Within optB86b-vdW on r2SCAN geometries, manganese diffusion by exchange with a vacancy in ScAl (space group Pm-3m) (substitutional on the Sc site, paired with V_Sc) (remark: the same calculation in r2SCAN missed its lab check; the whole cell distorts, so it may depend on the cell's size; an upper bound) is found to have an activation energy of diffusion at a fixed vacancy concentration of 1.47 eV. Au migration by the vacancy mechanism in TaB2 (space group P6/mmm) (on Ta's site, paired with a vacancy of Ta) was studied in RPBE on r2SCAN geometries (remark: the same calculation in r2SCAN missed its lab check), where its activation energy of diffusion at a fixed vacancy concentration equals 4.44 eV. Antimony diffusion by exchange with a vacancy in NbB2 (space group P6/mmm) (substitutional on the Nb site, paired with V_Nb) was studied in RPBE on r2SCAN geometries (remark: the same calculation in r2SCAN missed its lab check), where its activation energy of diffusion at a fixed vacancy concentration equals 4.72 eV. Chromium diffusion by exchange with a vacancy in TiB2 (space group P6/mmm) (substitutional on the Ti site, paired with V_Ti) was studied in RPBE on r2SCAN geometries (remark: the same calculation in r2SCAN missed its lab check; may not be converged with the cell's size), where its activation energy of diffusion at a fixed vacancy concentration equals 5.07 eV. Within r2SCAN, beryllium diffusion by exchange with a vacancy in HfN (space group Fm-3m) (substitutional on the Hf site, paired with V_Hf) (remark: this method missed its lab check) is found to have an activation energy of diffusion at a fixed vacancy concentration of 3.20 eV. Aluminum diffusion by exchange with a vacancy in Ni2Si (space group Pnma) (replacing nickel, paired with a nickel vacancy, b the shortest and c the longest axis) was studied in PBEsol on r2SCAN geometries (remark: the same calculation in r2SCAN missed its lab check), where its activation energy of diffusion at a fixed vacancy concentration equals 1.18 eV. Cadmium diffusion by exchange with a vacancy in TaC (space group Fm-3m) (substitutional on the C site, paired with V_C) was studied in RPBE on r2SCAN geometries (remark: the same calculation in r2SCAN missed its lab check), where its activation energy of diffusion at a fixed vacancy concentration equals 2.80 eV. Silver diffusion by exchange with a vacancy in RuSi (space group Pm-3m) (substitutional on the Si site, paired with V_Si) was studied in RPBE on r2SCAN geometries (remark: the same calculation in r2SCAN missed its lab check; may not be converged with the cell's size), where its activation energy of diffusion at a fixed vacancy concentration equals 2.30 eV. Iridium diffusion by exchange with a vacancy in Ru2Al3 (space group I4/mmm) (substitutional on the Al site, paired with V_Al) was studied in optB86b-vdW on r2SCAN geometries (remark: the same calculation in r2SCAN missed its lab check; an upper bound), where its activation energy of diffusion at a fixed vacancy concentration equals 0.56 eV. Within PBEsol on r2SCAN geometries, gold diffusion by exchange with a vacancy in RuTi (space group Pm-3m) (substitutional on the Ru site, paired with V_Ru) (remark: the same calculation in r2SCAN missed its lab check; an upper bound) is found to have an activation energy of diffusion at a fixed vacancy concentration of 3.79 eV. Cadmium diffusion by exchange with a vacancy in Ti2AlN (space group P63/mmc) (substitutional on the Al site, paired with V_Al) was studied in optB86b-vdW on r2SCAN geometries (remark: the same calculation in r2SCAN missed its lab check), where its activation energy of diffusion at a fixed vacancy concentration equals 0.67 eV. Iridium diffusion by exchange with a vacancy in RhAl (space group Pm-3m) (substitutional on the Rh site, paired with V_Rh) was studied in optB86b-vdW on r2SCAN geometries (remark: the same calculation in r2SCAN missed its lab check), where its activation energy of diffusion at a fixed vacancy concentration equals 3.95 eV. Chromium diffusion by exchange with a vacancy in PtAl2 (space group Fm-3m) (substitutional on the Al site, paired with V_Al) was studied in r2SCAN (remark: this method missed its lab check), where its activation energy of diffusion at a fixed vacancy concentration equals 1.03 eV. Within PBEsol on r2SCAN geometries, sodium diffusion by exchange with a vacancy in TiC (space group Fm-3m) (substitutional on the Ti site, paired with V_Ti) (remark: the same calculation in r2SCAN missed its lab check; a lower path may be missing) is found to have an activation energy of diffusion at a fixed vacancy concentration of 2.48 eV. Within PBEsol on r2SCAN geometries, Os migration by the vacancy mechanism in Ni3Si (space group Pm-3m) (on Ni's site, paired with a vacancy of Ni) (remark: the same calculation in r2SCAN missed its lab check) is found to have an activation energy of diffusion at a fixed vacancy concentration of 1.19 eV. Within r2SCAN, indium diffusion by exchange with a vacancy in Mo3Al (space group Pm-3n) (substitutional on the Mo site, paired with V_Mo) (remark: this method missed its lab check; an upper bound) is found to have an activation energy of diffusion at a fixed vacancy concentration of 2.50 eV.